1. WTiPd4 (space group P4/mmm, #123): DFT (PBEsol) ΔHf -0.31 eV atom⁻¹
2. Na2ThSb2 (space group P-3m1, #164): MS1 ΔHf -0.61 eV atom⁻¹